With DFT (PBE), we obtain for the (010) facet of Ti2HfCN2 (Immm) (8.9 Å film) a surface energy of 1.3 J/m2.

Calculations on the (0001) facet of β-Si3N4 (4.4 Å film) with HSE06 hybrid DFT yield an IP of 6.6 eV.